DFT results

| Formula | Space group | Case | Functional | Remark | Result |
|---|---|---|---|---|---|
| ordered Hg0.5Zn0.5Se0.5Te0.5 | Cc | - | r²SCAN | without LO-TO splitting | highest Γ-point phonon frequency 210 1/cm |
| LuPd2Ga2 | I4/mmm | in the unit cell of LuPd2Si2 | HSE06 | - | electronic density of states near the Fermi level (within about 0.2 eV) 0.437 states/eV per atom |
| AlScGe2O7 | C2 | - | r²SCAN | - | calculated smallest valence-to-conduction band gap at the same k-point 4.851 eV |
| GeSi3C3Sn | R3m | - | r²SCAN | - | electronic density of states near the Fermi level (within about 0.2 eV) 0.114 states/eV per atom |
| Sc2LaAl9 | R-3m | - | PBEsol | without LO-TO splitting | highest Γ-point phonon frequency 437 1/cm |
| Ge5C3 | R3m | in the unit cell of Si5C3 | r²SCAN | - | average nearest-neighbour interatomic distance 1.875 Å; average distance from the Ge site to the atoms in its nearest-neighbour shell 2.037 Å |
| HgCd5Se2Te4 | P3m1 | - | PET-OMat-S (machine-learned potential) | - | wavenumber of the lowest-lying optical phonon at the Brillouin zone centre (negative if imaginary) 17.89 1/cm; orientation-averaged phonon thermal conductivity at room temperature 1.551 W/(m·K); 300 K lattice thermal conductivity (LTC) transverse to the c axis 1.601 W/(m·K); c-axis κ_lat at room temperature 1.450 W/(m·K); κl,avg (300 K, no isotope scattering) 1.562 W/(m·K) |
| MgLa2 | Cmcm | -0.5% biaxial strain in the (001) plane | SevenNet-l3i5 (machine-learned potential) | without LO-TO splitting | highest Γ-point phonon frequency 177 1/cm |
| ScCd2 | P6/mmm | - | PET-OMAD-S (machine-learned potential) | - | bulk modulus 69 GPa |
| Ru7Pd | Im-3m | - | HSEsol | - | calculated energy gap 0.00 eV |
| Ta2NbW5 | Pmm2 | - | LDA | doubtful: it includes the strain energy of another functional's geometry | E_f 0.11 eV atom⁻¹ |
| Ti4NbCu3 | P4/mmm | - | r²SCAN | - | calculated energy gap 0.00 eV |
| Mg3Zn3S2Se4 | Cm | - | PBEsol | - | calculated energy gap 1.89 eV |
| BaAuZn2 | R3m | in the unit cell of BaCuZn2 | HSE06 | - | electronic density of states near the Fermi level (within about 0.2 eV) 0.421 states/eV per atom; average electron speed at the Fermi level 7.080 10⁵ m/s |
| ordered Hf0.5Zr0.5Al2 | F-43m | - | PET-MAD-S 1.6 (machine-learned potential) | - | atomic volume 17.2 Å3/atom |
| AsF4 | P1 | - | r²SCAN+D3(BJ) | - | atomic volume 14.3 Å3/atom |
| ordered SrMgSi0.5Ge0.5 | P4mm | under uniaxial strain of -0.75% in the [110] direction | PET-OMAD-S (machine-learned potential) | - | wavenumber of the lowest-lying optical phonon at the Brillouin zone centre (negative if imaginary) 94.21 1/cm |
| LiZn2AlS4 | I-42m | - | r²SCAN | - | E_f -1.24 eV atom⁻¹ |
| NbNiSi | P-62m | - | optB86b-vdW | - | E_f -0.65 eV atom⁻¹ |
| ordered Al0.75In0.25Se | Pm-3m | under uniaxial strain of -0.8% in the [110] direction | HSE06 | without LO-TO splitting | highest Γ-point phonon frequency 187 1/cm |
| Ta5Mo | Cmmm | - | HISS | - | electronic density of states near the Fermi level (within about 0.2 eV) 0.738 states/eV per atom |
| Sc2AgZn | P4/mmm | - | PBEsol | - | ρ(300 K) 33.3 μΩ cm |
| Zn2Al2Se5 | P-3m1 | - | SevenNet-l3i5+D3(BJ) (machine-learned potential) | - | Voigt–Reuss–Hill shear modulus 17.43 GPa; modulus of elasticity (Hill average) 45.29 GPa; elastic tensor component C11 87.36 GPa; elastic tensor component C12 40.15 GPa; elastic tensor component C13 17.40 GPa; elastic tensor component C33 44.06 GPa |
| CdZn2Se3 | P3m1 | - | HSE06 | - | wavenumber of the lowest-lying optical phonon at the Brillouin zone centre (negative if imaginary) 39.33 1/cm |